Crystal & Space group & System & measured & Theory & Result \\
\hline
cubic perovskite BaZrO3 & - & - & a = 4.185 Å (cubic), density 6.26 g/cm³ (pycnometry) & r²SCAN & unit-cell parameter a 4.205 Å; ρ_calc 6.176 g/cm3; average nearest-neighbor distance 2.277 Å \\
Zn2SnGeP4 & #82 & shear strain of +1.2% between the [100] and [001] directions & - & PBEsol+D3(BJ) & calculated Eg^dir 1.022 eV \\
VNb3 & P4/mmm & - & - & HSE12 & calculated bandgap 0.00 eV \\
InP & #136 & - & InP (zinc blende, F-43m): band gap 1.34 eV (300 K) & HSE06 & calculated bandgap 1.52 eV \\
ScGaN2 & #10 & (100)-plane biaxial strain: -2.4% & - & HSE06 & unit-cell parameter a 5.404 Å; unit-cell parameter b 3.017 Å; c-axis length 7.390 Å; ρ_calc 5.903 g/cm3; average nearest-neighbor distance 2.102 Å; minimum first-shell coordination distance d_min of Ga 2.063 Å \\
Be4S3O & P-43m & on the lattice of Be4Se3O & - & HSE06 & calculated bandgap 3.58 eV \\
MgLa3N & #221 & constrained to the MgY3N lattice & - & r²SCAN & average nearest-neighbor distance 2.642 Å; La-site bond length averaged over the 2 nearest neighbours 2.440 Å \\
CuPS & #31 & - & - & PBEsol+DMFT & largest persistent d-electron local moment in the paramagnet 0.011 μB; instantaneous d-shell moment (maximum over sites) 0.487 μB; mass enhancement factor 1.008 \\